Relaxed structures from a DFT study of these cases:
- an O vacancy near the interface of amorphous HfO2 on amorphous InGaZnO4
- an O vacancy with added H near the interface of amorphous HfO2 on amorphous InGaZnO4

They can include metastable forms and reference structures, such as a clean host or a free molecule. Learned potentials proposed many of the starting structures, and made any amorphous part.

A periodic cell (Ga20Hf40In20O159Zn20, charge +2), relaxed in r2SCAN:
259
Lattice="11 0 0 0 11 0 0 0 26.3517" pbc="T T T"
O 7.993 1.079 0.058
O 6.134 8.433 0.116
In 1.772 9.317 0.314
O 5.221 0.14 0.516
O 4.464 5.766 0.467
Ga 0.878 4.343 0.72
O 3.519 8.308 0.7
O 10.367 5.58 0.824
In 9.648 2.12 0.962
Zn 5.253 2.073 1.055
O 0.241 7.949 1.133
O 7.678 9.829 1.527
O 7.218 5.443 1.628
Zn 6.992 7.494 1.608
In 4.892 9.625 1.877
In 9.728 9.561 1.887
O 0.772 10.306 1.891
In 1.917 1.066 1.951
O 0.738 2.848 1.983
O 1.857 5.393 1.978
Zn 7.308 0.648 2.078
O 3.669 2.207 2.245
Ga 9.023 5.522 2.204
In 3.66 6.646 2.216
O 8.8 7.474 2.303
O 6.633 2.462 2.428
Ga 0.692 6.802 2.518
O 9.231 3.679 2.64
O 9.286 0.85 2.672
O 5.387 7.786 2.792
Zn 2.987 3.831 2.944
Zn 6.195 4.284 2.867
O 3.227 10.489 2.877
O 2.025 7.871 3.143
O 5.875 10.905 3.429
O 4.53 4.976 3.499
O 10.465 5.952 3.624
Ga 1.633 9.659 3.611
Zn 4.265 0.991 3.755
In 0.105 3.869 3.794
Zn 8.134 2.528 3.911
O 10.337 9.312 3.955
O 1.202 0.699 4.098
O 7.616 6.023 4.511
In 9.092 7.634 4.51
In 10.167 0.413 4.606
O 1.991 4.076 4.597
In 5.764 7.235 4.766
Ga 6.823 10.429 4.907
O 3.658 6.921 5.028
O 7.265 8.693 5.024
O 6.757 3.301 5.117
O 10.126 2.723 5.193
O 8.148 0.734 5.262
O 3.719 1.815 5.405
O 2.05 9.531 5.464
In 3.613 4.904 5.598
Ga 7.219 4.88 5.897
In 1.981 0.734 6.083
Zn 5.389 2.237 6.115
Ga 2.981 8.126 6.196
O 5.954 0.163 6.389
O 5.602 5.677 6.368
O 9.879 7.601 6.456
O 10.931 10.841 6.506
O 4.711 8.611 6.799
Zn 0.326 8.904 6.758
Ga 10.534 3.19 6.934
Ga 7.687 1.068 7.113
O 0.003 4.894 7.429
O 8.259 5.01 7.407
O 1.759 7.589 7.448
O 0.92 2.06 7.57
O 3.176 4.601 7.62
Ga 9.677 6.211 7.594
Ga 4.822 10.279 7.559
Zn 5.578 7.101 7.721
O 3.095 10.916 7.744
O 6.378 2.304 7.792
O 9.107 2.286 7.76
Zn 1.649 5.763 8.089
O 8.413 10.707 8.123
In 10.343 0.55 8.432
O 7.167 7.418 8.749
In 7.659 3.584 8.93
O 0.492 9.712 8.862
Zn 2.052 2.546 8.992
O 4.47 6.615 9.246
O 5.679 10.559 9.157
Ga 4.145 4.702 9.27
O 10.126 6.853 9.319
Ga 2.263 10.208 9.258
In 7.491 9.351 9.356
Zn 5.478 1.573 9.549
O 3.875 2.848 9.576
O 3.541 9.103 9.966
O 5.991 4.591 10.052
O 2.352 5.665 10.082
Ga 10.774 8.487 10.052
O 1.971 0.692 10.273
O 9.067 4.158 10.323
O 10.094 1.175 10.413
O 7.186 2.12 10.422
In 6.209 6.703 10.547
Ga 3.094 7.361 10.497
O 1.327 3.217 10.734
Ga 9.419 5.894 10.74
O 9.159 9.124 10.667
O 1.288 8.079 11.044
Ga 4.828 10.065 11.062
O 6.325 8.851 11.173
O 4.872 0.897 11.345
In 10.432 3.106 11.52
In 8.393 0.944 11.645
In 3.169 2.035 11.562
Zn 0.617 0.459 11.661
Ga 1.711 4.856 11.667
O 7.983 6.5 11.714
O 10.832 5.366 11.783
Zn 6.523 3.33 11.863
O 4.432 6.848 11.93
O 3.352 4.059 12.173
In 8.354 8.511 12.594
O 0.021 9.932 12.582
O 4.022 9.625 12.693
Ga 0.85 8.313 12.887
O 10.313 1.583 12.975
Ga 4.337 5.325 12.971
O 7.88 10.514 12.994
O 2.132 1.153 13.181
O 7.385 2.132 13.154
O 1.825 6.508 13.163
O 5.991 4.581 13.279
O 10.174 7.513 13.331
Zn 5.251 8.318 13.267
O 0.779 3.881 13.433
Zn 7.357 5.906 13.77
Hf 10.885 5.686 13.907
O 6.946 7.764 14.018
Zn 2.958 10.491 13.979
Zn 10.041 10.72 13.968
O 9.023 5.064 14.366
Hf 7.078 0.804 14.631
Hf 1.006 2.214 14.552
O 1.674 8.796 14.555
O 3.796 5.303 14.759
Hf 2.681 7.068 15.068
O 4.475 7.911 15.066
O 5.248 1.905 15.313
O 8.71 10.725 15.372
O 0.381 0.353 15.472
O 5.897 10.4 15.516
O 10.311 2.737 15.645
Hf 4.964 3.874 15.617
O 0.913 6.034 15.604
O 2.369 2.899 15.804
O 2.955 10.748 15.879
O 7.859 2.033 16.046
Hf 8.606 3.886 15.953
O 6.686 4.805 16.069
Hf 5.901 8.504 16.347
Hf 9.676 1.009 16.573
Hf 1.24 9.76 16.684
Hf 4.606 0.476 16.799
O 7.725 7.858 16.84
O 2.418 7.76 17.022
O 10.78 8.124 17.138
O 4.383 3.859 17.45
O 0.429 4.271 17.524
O 8.841 4.798 17.628
Hf 0.797 6.382 17.624
Hf 2.257 3.376 17.748
O 5.305 7.141 17.773
O 4.897 9.648 17.791
O 10.537 10.558 17.787
Hf 7.066 5.984 18.002
Hf 9.088 8.71 18.144
O 6.013 1.207 18.151
O 3.522 1.668 18.202
O 9.472 1.967 18.336
O 2.242 10.141 18.325
O 2.38 5.353 18.568
O 8.093 10.427 18.622
Hf 3.589 8.269 18.833
O 1.196 2.149 18.958
Hf 5.317 2.941 19.164
Hf 10.336 3.695 19.172
O 6.318 4.672 19.169
O 8.264 7.102 19.218
O 10.781 5.988 19.343
O 1.612 7.808 19.565
Hf 9.889 0.396 19.676
Hf 2.687 0.637 19.76
Hf 6.632 0.298 19.931
O 10.01 8.957 19.973
O 7.024 2.304 20.263
O 8.88 4.563 20.329
O 3.934 6.851 20.302
O 4.723 1.198 20.449
O 3.536 9.705 20.405
Hf 1.716 5.895 20.45
O 0.74 0.009 20.594
O 10.007 2.164 20.737
O 4.338 3.775 20.774
O 0.746 4.104 20.755
Hf 9.392 6.457 20.863
O 8.391 0.141 21.037
Hf 0.714 9.014 21.074
O 6.203 9.834 21.423
O 2.467 1.863 21.456
Hf 7.752 3.548 21.69
O 0.26 6.981 21.746
Hf 4.616 5.614 21.79
Hf 0.612 2.338 21.888
O 8.148 7.717 21.874
O 6.592 5.206 22.078
O 2.553 5.798 22.253
Hf 4.322 9.283 22.28
Hf 4.284 2.276 22.362
Hf 8.091 9.654 22.405
O 2.237 8.671 22.478
O 10.237 9.467 22.611
O 8.981 5.404 22.727
O 4.208 0.19 22.87
O 6.325 2.446 22.892
O 5.139 7.393 22.903
O 8.919 2.788 23.191
O 4.235 4.202 23.288
O 0.692 0.823 23.465
Hf 7.318 6.665 23.479
Hf 1.609 7.026 23.538
O 0.569 3.423 23.566
O 8.618 0.042 24.022
O 7.287 8.711 24.08
O 3.339 2.039 24.327
Hf 9.783 4.378 24.323
Hf 10.525 10.42 24.407
Hf 7.504 1.926 24.504
O 4.044 9.254 24.519
O 6.21 0.314 24.617
O 0.149 6.03 24.569
O 5.924 5.88 24.823
O 3.023 6.394 24.776
O 0.722 8.638 24.911
Hf 4.21 0.227 24.953
Hf 1.29 2.034 25.026
O 8.579 6.343 25.11
Hf 4.024 4.385 25.264
O 8.226 3.639 25.448
Hf 4.668 7.457 25.369
O 5.548 3.161 25.847
Hf 7.371 10.014 25.788
O 10.895 0.76 25.95
O 10.764 3.297 25.923
Hf 10.197 7.258 25.853
O 9.369 9.225 25.898
O 2.295 3.689 26.045
O 2.455 0.363 26.168
Zn 6.852 4.784 26.2

A periodic cell (Ga20Hf40In20O159Zn20), relaxed in r2SCAN:
259
Lattice="11 0 0 0 11 0 0 0 26.3517" pbc="T T T"
O 7.881 1.022 0.02
O 6.101 8.364 0.081
In 1.757 9.283 0.265
O 5.192 0.063 0.437
O 4.436 5.686 0.447
Ga 0.895 4.341 0.717
O 3.488 8.252 0.672
In 9.508 2.186 0.891
O 10.368 5.569 0.891
Zn 5.266 2.005 1.002
O 0.256 7.938 1.113
O 7.621 9.787 1.52
Zn 7.019 7.542 1.628
O 7.21 5.453 1.719
In 4.857 9.588 1.838
O 0.766 10.296 1.827
In 1.889 1.055 1.919
O 1.874 5.398 1.95
In 9.714 9.605 1.85
O 0.792 2.873 1.991
Zn 7.304 0.61 2.084
O 3.681 2.164 2.167
In 3.677 6.606 2.226
O 6.675 2.446 2.315
Ga 9.017 5.531 2.28
O 8.847 7.497 2.263
Ga 0.694 6.782 2.494
O 9.306 0.815 2.575
O 9.241 3.664 2.659
O 5.392 7.779 2.778
O 3.207 10.465 2.823
Zn 2.966 3.772 2.897
Zn 6.204 4.224 2.913
O 2.016 7.857 3.13
O 4.51 4.911 3.442
O 5.85 10.899 3.38
O 10.479 5.953 3.64
Ga 1.606 9.641 3.578
Zn 4.23 0.958 3.714
In 0.127 3.864 3.803
Zn 8.146 2.517 3.888
O 10.387 9.337 3.912
O 1.223 0.681 4.056
O 7.69 6.079 4.477
In 9.16 7.671 4.509
In 10.194 0.429 4.58
O 2.018 4.067 4.568
In 5.817 7.304 4.773
Ga 6.846 10.466 4.843
O 3.703 6.9 4.938
O 7.34 8.748 4.945
O 6.732 3.388 4.987
O 8.159 0.802 5.162
O 10.189 2.672 5.191
O 3.731 1.804 5.354
O 2.088 9.518 5.422
In 3.685 4.882 5.524
Ga 7.274 4.921 5.845
In 2.01 0.716 6.063
Zn 5.403 2.257 6.058
Ga 3.028 8.1 6.114
O 5.982 0.193 6.31
O 5.672 5.732 6.326
O 9.96 7.607 6.445
O 10.98 10.825 6.476
O 4.778 8.604 6.677
Zn 0.41 8.897 6.752
Ga 10.604 3.139 6.939
Ga 7.738 1.082 7.059
O 0.109 4.858 7.304
O 8.362 5.004 7.322
O 1.842 7.553 7.392
O 3.285 4.562 7.541
Ga 9.801 6.179 7.545
Ga 4.892 10.263 7.479
O 0.975 2.004 7.602
O 6.441 2.337 7.689
Zn 5.628 7.133 7.719
O 3.156 10.885 7.696
O 9.165 2.26 7.763
O 8.478 10.645 7.935
Zn 1.74 5.715 8.012
In 10.365 0.484 8.425
O 7.231 7.473 8.692
In 7.704 3.648 8.864
O 0.623 9.675 8.863
Zn 2.088 2.403 9.072
O 5.712 10.556 9.078
Ga 4.237 4.689 9.17
O 4.487 6.636 9.207
Ga 2.396 10.17 9.232
O 10.383 6.715 9.272
In 7.605 9.38 9.352
Zn 5.51 1.546 9.463
O 3.915 2.822 9.604
O 6.047 4.667 9.847
O 2.406 5.553 10.005
Ga 10.969 8.363 10.018
O 3.615 9.068 10.023
O 9.252 4.093 10.206
O 2.144 0.628 10.314
O 7.136 2.262 10.346
O 10.042 0.994 10.467
In 6.331 6.69 10.515
Ga 3.185 7.28 10.501
O 9.374 9.014 10.624
Ga 9.639 5.796 10.726
O 1.208 2.989 10.778
O 1.421 7.939 11.098
Ga 4.92 9.964 11.1
O 6.425 8.799 11.171
In 8.002 0.566 11.279
O 5.085 0.796 11.359
Ga 1.686 4.625 11.446
Zn 0.656 0.376 11.524
In 10.229 2.861 11.541
O 8.174 6.465 11.522
In 3.384 1.953 11.601
Zn 6.695 3.291 11.916
O 10.961 5.239 11.93
O 4.521 6.791 11.896
O 3.287 4.021 12.183
In 8.557 8.364 12.482
O 0.347 9.968 12.695
O 4.19 9.513 12.782
O 7.771 2.008 12.93
Ga 4.365 5.274 12.9
Ga 1.059 8.327 12.972
O 10.713 1.577 13.109
O 8.14 10.428 13.052
O 5.965 4.408 13.233
O 2.583 1.115 13.323
O 2.044 6.693 13.427
O 10.391 7.51 13.404
Zn 5.459 8.272 13.395
O 1.017 3.908 13.745
Zn 10.015 10.762 13.787
O 7.178 7.766 13.887
Hf 0.273 5.726 14.041
Zn 3.247 10.42 14.128
Hf 1.254 2.091 14.458
Hf 7.306 0.915 14.586
O 4.113 5.472 14.773
O 1.877 8.847 14.766
O 5.561 2.179 14.987
O 9.529 5.453 15.069
Zn 8.02 6.741 15.157
Hf 5.567 4.178 15.344
Hf 2.974 7.151 15.27
O 4.718 8.19 15.333
O 8.827 10.801 15.419
O 0.549 0.268 15.522
O 8.292 2.309 15.738
O 5.959 10.779 15.738
O 1.339 5.942 15.847
O 2.688 2.571 15.887
O 10.923 2.685 16.035
O 7.074 5.242 16.095
O 3.218 10.785 16.053
Hf 9.176 4.007 16.377
Hf 4.463 1.32 16.521
Hf 9.883 0.994 16.571
Hf 5.895 8.994 16.739
Hf 1.37 9.771 16.654
O 7.667 8.001 16.774
O 10.786 8.108 17.113
O 4.989 3.74 17.18
O 2.52 7.845 17.192
Hf 1.7 3.277 17.536
O 10.907 4.492 17.549
Hf 0.855 6.522 17.756
O 5.219 7.325 17.894
O 10.475 10.526 17.869
O 5.772 1.329 18.053
O 8.391 4.538 18.093
Hf 6.809 6.018 18.177
Hf 9.099 8.709 18.171
O 9.319 2.004 18.275
O 3.317 2.089 18.313
O 2.217 10.219 18.369
O 5.136 9.8 18.518
O 2.174 5.032 18.635
O 7.974 10.348 18.55
O 0.872 2.078 18.844
Hf 3.613 8.438 19.021
Hf 5.114 3.061 19.148
O 8.151 7.123 19.166
Hf 9.964 3.791 19.362
O 10.655 5.98 19.434
Hf 9.661 0.47 19.632
O 5.841 5.043 19.565
O 1.659 7.612 19.603
Hf 2.509 0.754 19.733
Hf 6.302 0.176 19.757
O 10.025 8.714 19.991
O 6.801 2.356 20.131
O 4.514 1.192 20.385
Hf 1.476 5.654 20.532
O 0.471 0.083 20.616
O 8.706 4.711 20.605
O 4.273 7.449 20.625
O 3.005 9.812 20.604
O 9.665 2.202 20.792
O 4.089 3.775 20.806
O 8.138 0.107 20.909
O 0.482 3.982 20.858
Hf 9.31 6.649 20.965
Hf 0.783 9.044 21.071
O 2.247 1.899 21.438
O 5.99 9.862 21.436
Hf 4.69 5.62 21.639
Hf 7.535 3.416 21.67
O 0.238 6.954 21.794
O 7.897 7.785 21.821
Hf 0.368 2.159 21.93
O 2.606 5.906 22.114
O 6.566 5.137 22.222
Hf 4.111 2.267 22.343
Hf 4.192 9.162 22.282
Hf 7.918 9.725 22.393
O 2.095 8.65 22.608
O 10.12 9.473 22.552
O 4.034 0.148 22.835
O 6.149 2.351 22.832
O 9.023 5.698 22.897
O 5.114 7.327 23.08
O 4.195 4.232 23.239
O 8.665 2.908 23.275
O 0.625 0.751 23.466
O 0.389 3.334 23.547
Hf 7.269 6.682 23.545
Hf 1.542 6.961 23.559
O 8.542 0.05 23.98
O 7.289 8.705 24.101
O 3.254 2.047 24.279
Hf 9.694 4.388 24.373
Hf 10.405 10.37 24.39
O 6.133 0.259 24.534
O 3.98 9.207 24.502
Hf 7.255 1.995 24.603
O 0.105 5.979 24.651
O 2.976 6.307 24.754
Hf 4.128 0.191 24.875
O 5.913 5.776 24.863
O 0.633 8.578 24.898
Hf 1.21 2.014 25.032
Hf 4.042 4.324 25.215
O 8.475 6.288 25.288
Hf 4.625 7.381 25.344
O 5.576 2.979 25.678
O 8.254 3.571 25.658
Hf 7.282 10.001 25.781
O 10.781 0.774 25.907
O 10.762 3.32 25.936
Hf 10.146 7.234 25.916
O 9.312 9.218 25.911
O 2.283 3.656 26.002
O 2.384 0.349 26.101
Zn 6.965 4.92 26.254

A periodic cell (Ga20HHf40In20O159Zn20, charge +3), relaxed in r2SCAN:
260
Lattice="11 0 0 0 11 0 0 0 26.3517" pbc="T T T"
O 7.99 1.078 0.072
O 6.144 8.433 0.123
In 1.786 9.321 0.319
O 5.24 0.134 0.515
O 4.488 5.757 0.469
Ga 0.892 4.358 0.721
O 3.531 8.308 0.704
O 10.373 5.585 0.812
Zn 5.279 2.069 1.05
In 9.64 2.138 0.963
O 0.253 7.95 1.144
O 7.687 9.827 1.541
O 7.231 5.457 1.635
Zn 7.008 7.511 1.618
In 1.928 1.079 1.95
In 4.906 9.63 1.888
In 9.739 9.562 1.898
O 0.785 10.31 1.897
O 0.766 2.868 1.988
O 1.871 5.412 1.976
Zn 7.323 0.643 2.104
O 3.688 2.217 2.234
Ga 9.042 5.528 2.194
In 3.679 6.649 2.21
O 8.81 7.474 2.323
O 6.643 2.458 2.44
Ga 0.712 6.817 2.538
O 9.243 3.686 2.627
O 9.295 0.863 2.682
Zn 6.208 4.281 2.845
O 5.398 7.787 2.798
Zn 2.982 3.839 2.914
O 3.244 10.514 2.867
O 2.05 7.879 3.163
O 5.885 10.906 3.449
O 4.548 4.965 3.491
O 10.479 5.952 3.626
Ga 1.659 9.677 3.598
Zn 4.288 1.02 3.749
In 0.112 3.869 3.789
Zn 8.161 2.536 3.918
O 10.348 9.309 3.966
O 1.207 0.723 4.092
In 9.101 7.628 4.521
In 10.18 0.406 4.61
O 2 4.072 4.588
O 7.618 6.009 4.557
In 5.789 7.204 4.761
Ga 6.828 10.413 4.925
O 3.698 6.896 5.033
O 7.269 8.677 5.037
O 6.791 3.274 5.148
O 10.099 2.732 5.176
O 8.167 0.703 5.285
O 3.749 1.845 5.414
O 2.112 9.576 5.435
In 3.644 4.863 5.563
Ga 7.225 4.853 5.936
In 2.011 0.732 6.064
Zn 5.436 2.206 6.128
Ga 3.007 8.146 6.142
O 5.966 0.151 6.414
O 5.59 5.618 6.421
O 9.878 7.593 6.471
O 10.96 10.836 6.511
O 4.715 8.618 6.805
Zn 0.319 8.904 6.759
Ga 10.537 3.188 6.908
Ga 7.719 1.042 7.126
O 0.015 4.891 7.414
O 8.276 4.987 7.442
O 1.768 7.614 7.369
O 0.949 2.073 7.509
O 3.154 4.524 7.614
Ga 9.678 6.204 7.606
Ga 4.818 10.278 7.58
Zn 5.597 7.122 7.704
O 6.422 2.281 7.824
O 9.15 2.271 7.78
O 3.1 10.94 7.768
Zn 1.654 5.818 8
O 8.449 10.701 8.151
In 10.395 0.544 8.441
Zn 2.203 2.882 8.645
O 7.169 7.436 8.747
O 0.484 9.661 8.854
In 7.733 3.536 8.963
Ga 4.332 4.683 9.15
O 4.492 6.572 9.23
O 5.687 10.556 9.181
O 10.101 6.828 9.343
Ga 2.248 10.192 9.252
In 7.501 9.358 9.374
O 3.928 2.871 9.529
Zn 5.508 1.56 9.557
O 2.24 5.832 9.931
O 3.559 9.091 9.927
O 6.079 4.594 9.988
Ga 10.765 8.459 10.071
O 1.917 0.558 10.383
O 10.088 1.112 10.427
O 9.074 4.104 10.434
O 7.189 2.097 10.491
O 1.312 3.218 10.473
In 6.217 6.712 10.539
Ga 3.086 7.394 10.495
O 9.146 9.094 10.695
Ga 9.41 5.863 10.773
O 1.27 8.144 11.117
Ga 4.818 10.083 11.056
O 6.305 8.838 11.192
O 4.83 0.928 11.343
Ga 1.665 4.848 11.339
In 3.068 2.017 11.435
In 10.522 2.999 11.469
Zn 0.578 0.306 11.72
In 8.419 0.944 11.713
O 10.911 5.399 11.731
O 7.967 6.483 11.735
Zn 6.503 3.288 11.883
O 4.382 6.841 11.905
O 3.198 4.084 12.069
In 8.358 8.523 12.624
O 4.005 9.629 12.678
O 10.838 9.848 12.661
Ga 4.19 5.311 12.923
O 10.29 1.502 12.973
Ga 0.784 8.296 12.955
O 7.75 10.539 13.021
O 2.107 1.163 13.166
O 5.861 4.555 13.203
O 1.795 6.536 13.232
Zn 5.241 8.322 13.239
O 7.534 2.277 13.266
O 0.644 3.766 13.383
O 10.115 7.403 13.402
H 8.726 3.955 13.568
Zn 7.185 5.898 13.745
Hf 0.023 5.64 13.853
O 6.934 7.759 14.027
Zn 2.984 10.524 13.97
O 8.921 4.774 14.084
Zn 10.003 10.727 14.063
Hf 0.989 2.165 14.568
O 1.643 8.813 14.587
Hf 7.051 0.835 14.657
O 3.743 5.307 14.731
O 4.47 7.923 15.047
Hf 2.677 7.101 15.107
O 5.232 1.919 15.296
O 8.654 10.753 15.418
O 0.345 0.354 15.505
O 5.872 10.423 15.512
O 10.245 2.722 15.637
Hf 4.925 3.887 15.587
O 0.902 5.998 15.616
O 2.339 2.916 15.791
O 6.681 4.838 15.935
O 2.93 10.78 15.866
Hf 8.538 3.836 15.991
O 7.798 2.026 16.168
Hf 5.893 8.523 16.339
Hf 9.645 1.009 16.638
Hf 1.236 9.767 16.705
Hf 4.583 0.481 16.815
O 7.722 7.9 16.847
O 2.399 7.774 17.039
O 10.771 8.133 17.15
O 4.379 3.872 17.422
O 0.408 4.261 17.535
O 8.828 4.883 17.551
Hf 0.77 6.376 17.633
Hf 2.25 3.389 17.747
O 5.302 7.153 17.753
O 4.88 9.651 17.775
O 10.547 10.57 17.815
Hf 7.077 6.038 17.999
O 5.992 1.199 18.161
O 3.513 1.692 18.207
Hf 9.091 8.739 18.165
O 2.259 10.163 18.326
O 9.479 1.994 18.377
O 2.364 5.362 18.56
O 8.11 10.472 18.622
Hf 3.578 8.285 18.851
O 1.198 2.174 18.977
O 6.338 4.663 19.09
Hf 5.319 2.953 19.157
Hf 10.38 3.694 19.223
O 8.261 7.125 19.233
O 10.778 5.986 19.357
O 1.606 7.828 19.578
Hf 9.897 0.405 19.719
Hf 2.696 0.652 19.779
Hf 6.633 0.317 19.949
O 10.006 9 19.987
O 7.022 2.321 20.265
O 8.873 4.561 20.312
O 3.924 6.845 20.295
O 3.553 9.713 20.408
O 4.724 1.207 20.456
Hf 1.727 5.918 20.46
O 0.759 0.019 20.612
O 10.019 2.173 20.782
O 4.361 3.791 20.768
O 0.762 4.118 20.782
Hf 9.393 6.448 20.882
O 8.391 0.159 21.059
Hf 0.708 9.026 21.106
O 6.211 9.844 21.432
O 2.48 1.883 21.465
Hf 7.769 3.548 21.707
Hf 4.624 5.622 21.799
O 0.261 6.988 21.751
Hf 0.631 2.345 21.925
O 8.167 7.726 21.886
O 6.605 5.215 22.062
O 2.561 5.808 22.26
Hf 4.331 9.292 22.291
Hf 4.299 2.287 22.369
Hf 8.094 9.665 22.425
O 2.246 8.676 22.482
O 10.243 9.481 22.626
O 8.989 5.392 22.725
O 4.21 0.199 22.875
O 6.336 2.457 22.895
O 5.15 7.399 22.898
O 8.916 2.8 23.23
O 4.245 4.211 23.286
O 0.705 0.832 23.483
Hf 7.327 6.671 23.48
O 0.583 3.436 23.588
Hf 1.623 7.031 23.553
O 8.622 0.047 24.04
O 7.288 8.714 24.088
O 3.358 2.054 24.337
Hf 9.791 4.387 24.351
Hf 10.526 10.434 24.429
Hf 7.491 1.948 24.536
O 4.055 9.256 24.522
O 6.215 0.321 24.616
O 0.16 6.039 24.573
O 5.934 5.879 24.818
O 3.039 6.394 24.784
O 0.731 8.646 24.92
Hf 4.218 0.232 24.957
Hf 1.305 2.04 25.047
O 8.593 6.343 25.104
Hf 4.044 4.379 25.266
Hf 4.683 7.461 25.374
O 8.252 3.641 25.5
O 5.583 3.149 25.829
Hf 7.373 10.024 25.8
O 10.783 3.3 25.934
Hf 10.209 7.268 25.858
O 9.375 9.23 25.91
O 10.901 0.769 25.968
O 2.314 3.697 26.055
O 2.464 0.369 26.171
Zn 6.867 4.804 26.205
